[rev-vdW-DF2] W on Mo's site beside O on S's site in free-standing monolayer 2H-MoS2 (remark: not checked against measurements): formation energy when neutral (from bcc W, O2 gas, bcc Mo and α-S) = -1.26 eV
[r2SCAN+rVV10] Au adsorbed on free-standing monolayer 1T-SnSe2 (remark: not checked against measurements): E_form (neutral, fcc Au reference) = 1.23 eV
[r2SCAN+rVV10] Se-substitutional Te in freestanding ML 1T-HfSe2 (remark: a lower bound, as the guest's own compounds aren't counted; not checked against measurements): formation energy of the neutral defect (Hf-rich, Te from solid Te) = -1.29 eV, formation energy of the neutral defect (Se-rich, Te from solid Te) = 0.91 eV
[r2SCAN+rVV10] free-standing 2H-WS2 monolayer with one W atom replaced by vanadium and one H atom adsorbed beside it (remark: the same atoms are lower as another defect; a lower bound, as the guest's own compounds aren't counted; not checked against measurements): neutral defect formation energy under W-rich conditions (V referenced to bcc V, H to H2 gas) = 0.18 eV, neutral defect formation energy under S-rich conditions (V referenced to bcc V, H to H2 gas) = -2.37 eV
[DFT-HSE06] vacancy–substitutional complex V_Se–Nb_Mo in a freestanding 2H-MoSe2 sheet (remark: a lower bound, as the guest's own compounds aren't counted; not checked against measurements): formation energy of the neutral defect under Mo-rich conditions, with μ_Nb referenced to bcc Nb = 1.03 eV, formation energy of the neutral defect under Se-rich conditions, with μ_Nb referenced to bcc Nb = -0.13 eV
[rev-vdW-DF2] monolayer puckered GeSe (free-standing) containing N_Se (remark: a carrier spreads over the cell; a lower bound, as the guest's own compounds aren't counted; not checked against measurements): neutral-state formation energy, Ge-rich, relative to N2 gas for N = 1.35 eV, neutral-state formation energy, Se-rich, relative to N2 gas for N = 1.64 eV
[rev-vdW-DF2] substitutional defect Mn_Mo in an unsupported 2H-MoTe2 sheet one monolayer thick (remark: its spin or shape changed in this method; not checked against measurements): formation energy when neutral (from α-Mn and bcc Mo) = 1.05 eV
[r2SCAN+rVV10] Hf-substitutional W in freestanding ML 1T-HfS2 (remark: not checked against measurements): formation energy when neutral (from bcc W and hcp Hf) = 4.55 eV
[r2SCAN+rVV10] an adatom of Sc on free-standing monolayer h-BN (remark: not checked against measurements): neutral formation energy referenced to hcp Sc = 3.51 eV
[rev-vdW-DF2] monolayer puckered GeS (free-standing) containing Ga_Ge (remark: a lower bound, as the guest's own compounds aren't counted; not checked against measurements): formation energy of the neutral defect (Ge-rich, Ga from solid Ga) = 0.27 eV, formation energy of the neutral defect (S-rich, Ga from solid Ga) = -0.20 eV
[rev-vdW-DF2] vacancy–substitutional complex V_Se–Co_W in a freestanding 2H-WSe2 sheet (remark: not checked against measurements): formation energy when neutral (from hcp Co, bcc W and solid Se) = 4.20 eV
[r2SCAN+rVV10] S on O's site in free-standing monolayer SnO (remark: not checked against measurements): formation energy when neutral (from α-S and O2 gas) = 2.65 eV